Simulation summary

PET-OMAD-S (machine-learned potential) run on BaZn3Ga [I4mm, no. 107] finished: formation energy = -0.3 eV per atom
PBEsol run on Rb2Li2SnO4 [C2/m, no. 12] finished: static dielectric constant κ = 11
PBEsol run on LiPbBr3 [P2_1/m, no. 11] finished: static dielectric constant κ = 11
SCAN0 run on Mg2CdS3 [Cc, no. 9], on the lattice of Mg2ZnS3 finished: theoretical electronic band gap = 4.9 eV
PET-MAD-S 1.6 (machine-learned potential) run on Mg4ZnCu3 [P4/mmm, no. 123] finished: formation energy = -0.1 eV per atom
vdW-DF3-opt1 run on Ta2TiMoP4 [P3m1, no. 156] finished: formation energy = -0.9 eV per atom
r2SCAN+D3(BJ) run on ZrPt2S5Se [P3m1, no. 156], on the lattice of TiPt2S5Se finished: mean nearest-neighbour distance = 2.440 angstrom, ⟨dNN⟩ (Zr site, 6-fold coordination) = 2.584 angstrom
SevenNet-l3i5 (machine-learned potential) run on Al2SeSTe [Cc, no. 9] finished: softest optical mode frequency at q = 0 (negative if unstable) = 41.14 cm^-1
HSE06 run on Ni4Zn3Al [I4/mmm], at 2.5 GPa finished: softest optical mode frequency at q = 0 (negative if unstable) = 162.3 cm^-1
r2SCAN run on Ca2Mg2AsS2Cl [Imm2] finished: volume per atom = 22 A^3/atom
PET-MAD-S 1.6 (machine-learned potential) run on Mg2CdSc6In3 [C2/m], -1.2% biaxial strain in the (100) plane (remark: without LO-TO splitting) finished: ω_max(Γ) = 282 cm^-1
SOGGA run on zinc blende ZnSe, +1.5% uniaxial strain along [001] finished: theoretical electronic band gap = 1.2 eV [expt.: unstrained ZnSe (cubic, F-43m): band gap 2.67 eV (300 K)]